First-principles data

Compound; Space group; Method; Cell volume per atom [Å³/atom]
Co8LiO16; No. 1; r2SCAN+U; 10